Calculated properties

Compound, System, Method, Remark, "Reaction energy before product desorption, relative to the separated reactants [eV]"
pristine Ru(0001), "reaction Ru(dmbd)(CO)3 → C9H9O3Ru* + H* (by C-H scission; Ru(dmbd)(CO)3 = tricarbonyl(2,3-dimethylbutadiene)ruthenium) at a full inhibitor layer of acetic acid (bound by AcOH → C2H3O2* + ½ H2; 7.6 per nm²), less one molecule per cell,, supercell area of 1.57 nm²", optB88-vdW//r²SCAN+rVV10, "not checked against measurements; a product has no bond to the surface, and might desorb", 0.52